Calculated properties

We ran DFT-r2SCAN on ScPtAgAl [F-43m, cubic] and found that its volume per atom is 17 Å^3/atom.
When Hf2Sn3S4Se6 [P3m1, trigonal] (biaxially strained by +1.5% in the (0001) plane) is calculated with r2SCAN+D3(BJ), the average electron effective mass is 0.55 mₑ.
We ran DFT-r2SCAN on W2Pt4Ni3 [C2/m] (+2.4% uniaxial strain along [100]) and found that its volume per atom is 14 Å^3/atom.
When CaLaPt2Ni6B2 [P6/mmm, hexagonal] is calculated with DFT-r2SCAN, the mean density of states in a window of roughly ±0.4 eV centred on EF is 0.422 states/eV per atom.
We ran r2SCAN+D3(BJ) on WMo3S4Se2Te2 [P3m1] (P3m1 order with 0% unlike pairs) and found that its volume per atom is 20 Å^3/atom.
When Ni2SSe [P4_2/mcm, tetragonal] is calculated with DFT-PBEsol, the volume per atom is 17 Å^3/atom.
We ran MS-PBEl on Pd3NiAu2 [P4/mmm, tetragonal] (FM state) and found that its magnetic moment per atom is 0.3 μ_B/atom.
When BaSr3Pb4Bi4S2 [Amm2, orthorhombic] is calculated with BLYP (remark: doubtful: it includes the strain energy of another functional's geometry), the heat of formation is -0.6 eV atom⁻¹.